First-principles data

Within PET-OMAD-S (machine-learned potential), PbHgSnS3 (space group P3m1) (remark: without LO-TO splitting) is found to have a highest Γ-point phonon frequency of 219 cm⁻¹. Na2MnS2 (space group Ibam) was studied in hybrid DFT (HSE06) (remark: not the ground state; without LO-TO splitting), where its highest Γ-point phonon frequency equals 325 cm⁻¹.